compound	system	functional	remark	result
amorphous Al<sub>2</sub>O<sub>3</sub> surface bearing 7.2 OH groups per nm²	reaction O-H* + MoO2Cl2 → O-MoO2Cl* + HCl at a full inhibitor layer of 1,2-ethanedithiol (bound by ethanedithiol + OH* → C2H5S2* + H2O; 2.7 per nm²), less one molecule per cell,, 1.11 nm² cell, gas at 10 Pa	transition-state theory on HSE06-D3(BJ)//r2SCAN+rVV10	not checked against measurements; one patch of a glass that a learned potential made; the slab has a lower form; with estimated vibrations	common logarithm of the net per-site reaction rate in s⁻¹ at 250 °C, competition from other reactions ignored 2.4; common logarithm of the net per-site reaction rate in s⁻¹ at 400 °C, competition from other reactions ignored 2.3; common logarithm of the net per-site reaction rate in s⁻¹ at 550 °C, competition from other reactions ignored 1.6
amorphous Si3N4 with 4.3 NH2 and 4.3 NH per nm²	reaction [C2H3O2]* + Hf(OtBu)4 → OtBu* + [C2H3O2]Hf(OtBu)3 (Hf(OtBu)4 = tetrakis(tert-butoxo)hafnium) at a full inhibitor layer of acetic acid (bound by AcOH + NH2* → C2H3O2* + NH3; 4.3 per nm²), less one molecule per cell,, 1.16 nm² cell, gas at 10 Pa	transition-state theory on ωB97M-V//r2SCAN+rVV10	not checked against measurements; an unconfirmed saddle; crowded by its periodic images; its edge-sharing tetrahedra may be unusually reactive; one patch of a glass that a learned potential made; the slab has a lower form; with estimated vibrations	common logarithm of the net per-site reaction rate in s⁻¹ at 150 °C, competition from other reactions ignored -28.7; common logarithm of the net per-site reaction rate in s⁻¹ at 250 °C, competition from other reactions ignored -24.7; common logarithm of the net per-site reaction rate in s⁻¹ at 350 °C, competition from other reactions ignored -21.9
amorphous SiO<sub>2</sub> surface bearing 4.1 OH groups per nm²	reaction Ru(C6H6)(chd) → Ru(C6H6)* + chd (Ru(C6H6)(chd) = (benzene)(1,3-cyclohexadiene)ruthenium) at a full inhibitor layer of (dimethylamino)trimethylsilane (bound by SiMe3(NMe2) + H* → SiC3H9* + C2H7N; 2.8 per nm²), 1.45 nm² cell, gas at 10 Pa	transition-state theory on rev-vdW-DF2//r2SCAN+rVV10	not checked against measurements; a higher saddle may lie on the way; a spectator ligand has slipped on or left its metal; from a constrained structure, not a true saddle; one patch of a glass that a learned potential made; the constraint may raise the top; the slab has a lower form; the true top may be higher; with estimated vibrations	common logarithm of the net per-site reaction rate in s⁻¹ at 150 °C, competition from other reactions ignored -50.7; common logarithm of the net per-site reaction rate in s⁻¹ at 250 °C, competition from other reactions ignored -41.3; common logarithm of the net per-site reaction rate in s⁻¹ at 350 °C, competition from other reactions ignored -34.8
clean TiN (100) facet	reaction [C4H9S]* + Ru(chd)(CO)3 → [C4H9S]Ru(chd)(CO)2* + CO (Ru(chd)(CO)3 = tricarbonyl(1,3-cyclohexadiene)ruthenium) at a full inhibitor layer of butanethiol (bound by BuSH → C4H9S* + ½ H2; 5.6 per nm²), less one molecule per cell,, 1.78 nm² cell, gas at 10 Pa	transition-state theory on r2SCAN+rVV10	not checked against measurements; a higher saddle may lie on the way; an unconfirmed saddle; other bonds change too; the reference layer relaxed to a lower form; with estimated vibrations	common logarithm of the net per-site reaction rate in s⁻¹ at 150 °C, competition from other reactions ignored -29.9; common logarithm of the net per-site reaction rate in s⁻¹ at 250 °C, competition from other reactions ignored -24.8; common logarithm of the net per-site reaction rate in s⁻¹ at 350 °C, competition from other reactions ignored -21.2
amorphous HfO2 with 6.7 OH per nm²	reaction [C4H9S]* + HfI4 → I* + [C4H9S]HfI3 at a full inhibitor layer of butanethiol (bound by BuSH + OH* → C4H9S* + H2O; 3.3 per nm²), 1.19 nm² cell, gas at 10 Pa	transition-state theory on r2SCAN+rVV10	not checked against measurements; from a constrained structure, not a true saddle; in the adsorbed product the ligand only bridges to the surface; one patch of a glass that a learned potential made; with estimated vibrations	common logarithm of the net per-site reaction rate in s⁻¹ at 150 °C, competition from other reactions ignored 3.8; common logarithm of the net per-site reaction rate in s⁻¹ at 250 °C, competition from other reactions ignored 3.1; common logarithm of the net per-site reaction rate in s⁻¹ at 350 °C, competition from other reactions ignored 2.3
clean Ru(0001)	reaction HfCp(NMe2)3 → Hf(C5H5)(NMe2)2* + NMe2* (HfCp(NMe2)3 = (cyclopentadienyl)tris(dimethylamido)hafnium) at a full inhibitor layer of trimethylamine (bound by NMe3 → C3H8N* + ½ H2; 3.2 per nm²), 1.57 nm² cell, gas at 10 Pa	transition-state theory on r2SCAN+rVV10	not checked against measurements; a product has no bond to the surface, and might desorb; from a constrained structure, not a true saddle; other bonds change too; the inhibitors move aside, over an unknown barrier; the product can fall back, so it assumes a further step that takes 1 s; with estimated vibrations	common logarithm of the net per-site reaction rate in s⁻¹ at 150 °C, competition from other reactions ignored -28.5; common logarithm of the net per-site reaction rate in s⁻¹ at 250 °C, competition from other reactions ignored -26.8; common logarithm of the net per-site reaction rate in s⁻¹ at 350 °C, competition from other reactions ignored -25.7
bare W(110)	reaction [S]* + ZrCl4 → Cl* + [S]ZrCl3* at a full inhibitor layer of butanethiol (bound by BuSH → C4H9* + S* + ½ H2; 2.7 per nm²), 1.48 nm² cell, gas at 10 Pa	transition-state theory on optB88-vdW//r2SCAN+rVV10	not checked against measurements; no saddle was found; the product can fall back, so it assumes a further step that takes 1 s; the products lie above the transition state; with estimated vibrations	common logarithm of the net per-site reaction rate in s⁻¹ at 150 °C, competition from other reactions ignored -5.2; common logarithm of the net per-site reaction rate in s⁻¹ at 250 °C, competition from other reactions ignored -6.7; common logarithm of the net per-site reaction rate in s⁻¹ at 350 °C, competition from other reactions ignored -7.8
clean Cu(111)	reaction Hf(OtBu)4 → Hf(OtBu)3* + OtBu* (Hf(OtBu)4 = tetrakis(tert-butoxo)hafnium) at a full inhibitor layer of 3-hexyne (bound by hexyne → C6H9* + ½ H2; 2.7 per nm²), 1.48 nm² cell, gas at 10 Pa	transition-state theory on r2SCAN+rVV10	not checked against measurements; a higher saddle may lie on the way; an unconfirmed saddle; the product can fall back, so it assumes a further step that takes 1 s; with estimated vibrations	common logarithm of the net per-site reaction rate in s⁻¹ at 150 °C, competition from other reactions ignored -48.3; common logarithm of the net per-site reaction rate in s⁻¹ at 250 °C, competition from other reactions ignored -42.1; common logarithm of the net per-site reaction rate in s⁻¹ at 350 °C, competition from other reactions ignored -37.9
clean Mo(110)	reaction MoCp2H2 → MoH(C5H5)2* + H* (MoCp2H2 = bis(cyclopentadienyl)dihydridomolybdenum) at a full inhibitor layer of butanethiol (bound by BuSH → C4H9S* + ½ H2; 5.9 per nm²), less one molecule per cell,, 1.54 nm² cell, gas at 10 Pa	transition-state theory on optB88-vdW//r2SCAN+rVV10	not checked against measurements; assumes that the H is carried off; from a constrained structure, not a true saddle; the inhibitors move aside, over an unknown barrier; the top may be a constrained point on the way into the layer; with estimated vibrations	common logarithm of the net per-site reaction rate in s⁻¹ at 150 °C, competition from other reactions ignored -11.8; common logarithm of the net per-site reaction rate in s⁻¹ at 250 °C, competition from other reactions ignored -9.7; common logarithm of the net per-site reaction rate in s⁻¹ at 350 °C, competition from other reactions ignored -8.3